{"compound": "ordered Ge0.5Si0.5S2", "space_group": "No. 82", "system": "gap: HSE06", "method": "the Bethe-Salpeter equation (on r2SCAN's bands, from HSE06's gap)", "excitation energy of the lowest bright exciton (using the HSE06 band gap) [eV]": 3.31}
{"compound": "monoclinic zinc tungstate", "system": "gap: HSE06", "method": "the Bethe-Salpeter equation (on r2SCAN's bands, from HSE06's gap)", "excitation energy of the lowest bright exciton (using the HSE06 band gap) [eV]": 3.93}
{"compound": "Zr2SnO6", "space_group": "No. 162", "system": "gap: HSE06", "method": "the Bethe-Salpeter equation (on r2SCAN's bands, from HSE06's gap)", "excitation energy of the lowest bright exciton (using the HSE06 band gap) [eV]": 4.40}
{"compound": "strontium indate", "space_group": "No. 62", "system": "gap: HSE06", "method": "the Bethe-Salpeter equation (on r2SCAN's bands, from HSE06's gap)", "excitation energy of the lowest bright exciton (using the HSE06 band gap) [eV]": 3.54}